r2SCAN meta-GGA gives Mg$_{2}$InOsO$_{6}$ (R3, no. 146) a nearest-neighbour Os–O distance of 1.96 Å, a nearest-neighbour Mg–O distance of 2.01 Å and a nearest-neighbour In–O distance of 2.10 Å. r2SCAN+rVV10 predicts that Tl$_{2}$ScPaSe$_{4}$ (P2/m, no. 10) has a nearest-neighbour Sc–Se distance of 2.75 Å, a nearest-neighbour Pa–Se distance of 2.85 Å and a nearest-neighbour Tl–Se distance of 3.23 Å. r2SCAN meta-GGA gives Sc3MgNi (P21/m) a nearest-neighbour Sc–Ni distance of 2.49 Å and a nearest-neighbour Sc–Mg distance of 3.09 Å. r2SCAN meta-GGA gives Ti$_{5}$Ga$_{2}$Si$_{2}$ (Cmce, no. 64) a shortest Si–Si bond length of 2.38 Å, a nearest-neighbour Ti–Si distance of 2.50 Å and a nearest-neighbour Ti–Ga distance of 2.62 Å.